DFT results

Formula & Space group & System & Method & Result \\
\hline
Y2B3C2 & Cmmm & (110) surface, ending in Y over B & r²SCAN & outer atoms move out from slab middle (Y) -0.05 Å \\
(101)-oriented orthorhombic SrMgO$_2$ surface & Pnma & top layer Mg, then O & r²SCAN & outer atoms move out from slab middle (Mg) -0.19 Å \\
(101)-oriented orthorhombic MnCoSi surface & - & top layer MnSi, then Mn & r²SCAN & outer atoms move out from slab middle (Mn) -0.16 Å; outer atoms move out from slab middle (Si) -0.03 Å \\
(110)-oriented cubic thorium monoantimonide surface & Fm-3m & top layer ThSb, then ThSb & r2SCAN+rVV10 & outer atoms move out from slab middle (Th) -0.26 Å; outer atoms move out from slab middle (Sb) 0.14 Å \\